Ir/1T-PtS2 monolayer with one upper-face S monovacancy (one Ir atom, no substrate), binding site reached from above the sheet | r2SCAN+rVV10 | QTAIM charge of Ir: 0.18 e | Hirshfeld magnetic moment of Ir: 0.99 μ_B | net spin moment: 1 μ_B | closest Ir–Pt distance: 2.50 angstrom
Si on the Zn site at the 180° domain boundary on the (21-30) plane in wurtzite ZnO, IDB* with kinks 2.5 u.c. apart, migration step = shift of the existing kinks, q = +2, A_wall = 89 Å² per defect | HSE06 on r2SCAN+rVV10 geometries (remark: not checked against measurements) | clean-wall barrier for an equal wall area: 0.486 eV
the reaction C2H2* → CHC* + H* on Si-terminated MnP-type RhSi(011) (axes b < a < c) | harmonic transition-state theory on r2SCAN+rVV10//rev-vdW-DF2 (remark: the same calculation in rev-vdW-DF2 missed its lab check on barriers) | log10 k_fwd (s⁻¹) at 200 °C: 0.9 | log10 k_fwd (s⁻¹) at 300 °C: 3.1 | log10 k_fwd (s⁻¹) at 400 °C: 4.6 | log10 of the reverse rate constant in s⁻¹ at 300 °C, per site at unit coverages: 8.0 | log10 of the fraction of gas-phase collisions with the surface that lead to reaction at 300 °C: 0.0
the gas-phase ion-pair formation e⁻ + CrF → Cr⁺ + F⁻ + e⁻ | ωB97M-V//ωB97X-D3(BJ) (remark: not checked against measurements) | reaction threshold energy from thermochemistry at 0 K: 8.40 eV
Si2N2O on a Si(001) substrate, Si dangling bond (backed by three Si, a centre of the Pb family) near the interface, 0.8 Å into the Si from interface 1, total charge 0, reaction: Si• + HF → Si-F + H | r2SCAN+rVV10 + transition-state theory with a kT/h prefactor (remark: one path at one site in one model; the released atom ends up bonded, not free; an end point may not be fully relaxed; not checked against measurements) | log10 of the ZPE-corrected reverse rate constant in s⁻¹ at 125 °C: -8.7 | log10 of the ZPE-corrected reverse rate constant in s⁻¹ at 400 °C: 0.3
amorphous In-Ga oxide (In:Ga = 1:2), O atom (bonded to 4 Ga; 3.10 Å from the defect) at interstitial H (charge +1; as a hydroxyl; nearest metals Ga at 2.5 Å, Ga at 2.5 Å, Ga at 2.7 Å, Ga at 3.3 Å and Ga at 3.5 Å) | DFT-r2SCAN (remark: such values missed their lab check; a learned potential made the glass) | NQCC C_Q for ¹⁷O: 2.01 MHz | η (EFG): 0.60
amorphous SiO2 with 4.1 OH per nm², etch step (*O)3Si(OH) + H2O(g) + H2O(g) → (*O)2Si(OH)2 + *OH + H2O(g) (H2O breaking the Si-O back bond, with a second H2O as the proton's relay), at the Si that starts bonded to O at 1.60, O at 1.63, O at 1.64 and O at 1.64 Å, whose 1.64 Å bond breaks, 1.45 nm² cell | HSE06-D3(BJ)//r2SCAN+rVV10 with a CCSD(T) cluster correction (remark: not checked against measurements; a better way to the gas may need less; one patch of a glass that a learned potential made; one site of one small amorphous model; the surface is metastable, as it has a lower form) | desorption energy of the gas-phase product: 0.35 eV
a Si dangling bond (backed by two O and one Si) near the interface of SiO2 on Si(110), 1.4 Å into the amorphous SiO2 from interface 1, total charge 0, reaction: Si-H + H2O → Si-OH + H2 | r2SCAN+rVV10 + transition-state theory with a kT/h prefactor (remark: one path at one site in one model; not checked against measurements) | log10 kf (kf in s⁻¹, ZPE-corrected) at 125 °C: -5.9 | log10 kf (kf in s⁻¹, ZPE-corrected) at 400 °C: 2.0
otherwise H-covered Si(001)-2×1 with unrebonded SB steps, reaction Cl* + H* → HCl(g) (recombinative desorption) at two neighbouring atoms of a step's edge (Ge-Cl and Ge-H), 4.73 nm² cell | rev-vdW-DF2//r2SCAN+rVV10 (remark: not checked against measurements; a state with two lone dangling bonds may have a lower, spin-polarized form; its electronic state is in doubt) | ΔE to the non-interacting products (reaction energy): 2.31 eV | product desorption energy: 0.45 eV
a-InGaZnO4 model prepared by cooling at 270 K/ps, Ga atom (neighbours O at 1.84, 1.85, 1.99 and 2.10 Å; nearest metal In at 2.98 Å; 2.04 Å from the defect) with the most spin in its sphere at an O vacancy (charge +1; the missing O was bonded to 2 In and 1 Ga; nearest metals Ga at 2.0 Å, In at 2.3 Å, In at 2.6 Å, Zn at 2.8 Å and In at 3.1 Å) | HSE06 on r2SCAN geometries (remark: a learned potential made the glass; this form is never the stable one in HSE06) | Ns↑ − Ns↓ in the atom's PAW sphere: 0.045 electrons | on-site p spin magnetisation within the PAW radius: 0.041 electrons | d-projected spin population within the atomic PAW sphere: 0.006 electrons
hydroxylated (-111) face of monoclinic-phase HfO2 with singly coordinated OH at 2.3 nm⁻² and bridging OH at 2.3 nm⁻², band of the Hf-O stretch of O bonded to C and Hf (mixed with the antisymmetric Hf-O stretch of O bonded to C and two Hf; one mode per cell) at the reacting site after the step O-H* + Hf(OMe)4 → O-Hf(OMe)3* + MeOH, 1.3 nm² per periodic cell | rev-vdW-DF2 (remark: not checked against measurements; the product may have lower forms) | infrared intensity I⊥ (per cell, field perpendicular to the surface plane): 0.4 km/mol
the gas-phase dissociative electron attachment e⁻ + Ir(acac)(chd) → Ir(chd) + acac⁻, acac: acetylacetonato, chd: 1,3-cyclohexadiene | r2SCAN-D4//ωB97X-D3(BJ) (remark: not checked against measurements) | reaction threshold energy from thermochemistry at 0 K: 2.45 eV
interstitial Ca atom in hydrogenated amorphous carbon (a-C:H) containing 36 at.% H, q = 0, average of the lowest-energy sites of the cells | DFT-r2SCAN (remark: not checked against measurements; the glass is a bond-switching model; the glass settled further in some cells; charge or spin leaves the guest in some cells; an electronic state is unsure) | dissolution energy relative to bulk Ca: 0.59 eV | solution energy relative to a free Ca atom: -1.51 eV
MgO (magnesium oxide), Mn(Mg), defect charge +2, spin magnetic moment 3 μB | DFT-PBEsol | separation between the manganese atom and each of its 6 nearest oxygen atoms: 1.94 angstrom | Mn–O bond-stretching stiffness for each of the 6 O atoms closest to Mn: 4.3 eV/Å²
monoclinic Ga2O3, Nb(Ga), octahedral Ga site, +2 charge state, free-carrier scattering neglected, defect concentration 1×10²⁰ cm⁻³, directionally averaged | HSE06 (partly with r2SCAN force constants) + T-matrix and Boltzmann transport (remark: the same calculation in r2SCAN missed its lab check on dopants that give free carriers; the defect's scattering is probably a little low; probably a little high, from the phonon mesh) | relative decrease in lattice thermal conductivity κL at room temperature: 17 % | increase in thermal resistivity at room temperature: 13 m K/kW
CaIrSi3 (calcium iridium silicide) (space group I4mm), r2SCAN-relaxed structure | r2SCAN with spin–orbit coupling | product of bulk resistivity and electron mean free path for current along a, with constant mean free path: 17.7 ×10⁻¹⁶ Ω m² | product of bulk resistivity and electron mean free path for current along c, with constant mean free path: 13.3 ×10⁻¹⁶ Ω m² | resistivity scaling figure of merit ρλ (constant-λ approximation, from orientation-averaged σ): 16.0 ×10⁻¹⁶ Ω m²
bare Mo(110) facet, reaction WF4* → WF3* + F* (further dissociation; following WF6 → WF5* + F* and then WF5* → WF4* + F*; the grafted W is bonded to four Mo of the surface), in-plane supercell area 1.12 nm² | RPBE//r2SCAN+rVV10 (remark: not checked against measurements) | forward activation energy: 0.73 eV | reverse barrier: 0.38 eV
hydroxylated α-Al2O3(0001) slab bearing 15.3 bridging OH per square nanometer of surface, gain peak (mostly the O-H stretch of weakly hydrogen-bonded OH bonded to two Al; the higher in wavenumber of 2 such) in the infrared difference spectrum (after less before, reacting groups only, field normal to the surface, 20 cm-1 line width) of the step O-H* + MoOCl4 → O-MoOCl3* + HCl, 1.4 nm² per periodic cell | r2SCAN+rVV10 (remark: not checked against measurements; the product may have lower forms) | IR band strength gained per cell, quoted for a single line with the same peak height: 110 km/mol
bare Ru(0001) facet, reaction RuCp2 → C10H9Ru* + H* (dissociative adsorption), in-plane supercell area 1.01 nm² | RPBE//r2SCAN+rVV10 (remark: r2SCAN+rVV10 missed its lab check on barriers) | activation barrier from the adsorbed state: 0.17 eV | apparent activation energy (TS relative to the separated reactants): 0.82 eV | reverse barrier: 0.76 eV | energetic span of the reaction path (largest rise from any state to a later one): 0.82 eV
4H-SiC, nearest-neighbor O(i)–P(Si) pair, 4H polytype, charge -1, on the Si site with 4 C at 1.88 to 1.89 Å, atom: C with 3 Si at 1.86 to 1.98 Å, 1 P at 1.88 Å and 1 O at 2.28 Å, 1.9 Å from the defect | PBEsol ΔSCF on r2SCAN geometries (remark: such values missed their lab check) | C 1s BE shift referenced to the same crystallographic site in the pristine host: -0.21 eV | C 1s core-level shift with respect to the site-averaged pristine bulk value: -0.24 eV
H-terminated Ge(100)-(2×1) with one H per dimer atom, reaction Ge-H* + Hf(NMe2)4 → Ge-NMe2* + HfH(NMe2)3 (ligand's swap with surface hydrogen), in-plane supercell area 1.28 nm² | HSE06-D3(BJ)//r2SCAN+rVV10 (remark: not checked against measurements) | E_ads of the unreacted molecule (negative = bound): -0.84 eV | E_rxn (separated products vs. separated reactants): 0.85 eV | E_rxn at the most stable site found (separated products vs. separated reactants): 0.77 eV | reaction energy from separated reactants to adsorbed products, before desorption: -0.09 eV | product desorption energy: 0.94 eV
amorphous In-Ga-Zn oxide (In:Ga:Zn = 2:1:1), O atom (bonded to 1 In and 2 Ga at 1.87 to 2.10 Å), defect-free, quenched sample 1 | DFT-r2SCAN (remark: such values missed their lab check; a learned potential made the glass) | NQCC C_Q for ¹⁷O: 4.03 MHz | η (EFG): 0.21
Al0.67Sc0.33N in the flat-layer P6_3/mmc-type hexagonal structure (planarity imposed), 8.33% of cation sites occupied by B, in-plane cell vectors of the wurtzite phase's (0001) plane scaled by +3% biaxial strain, one special quasi-random Al28Sc16B4N48 cell | DFT-r2SCAN (remark: not checked against measurements) | a-axis lattice parameter: 3.345 angstrom | unit-cell dimension along the c axis: 4.470 angstrom
gas-phase dissociative electron attachment e⁻ + VO(OiPr)2 → VO(OiPr) + OiPr⁻ | ωB97M-V//ωB97X-D3(BJ) (remark: not checked against measurements) | reaction threshold energy from thermochemistry at 0 K: 2.51 eV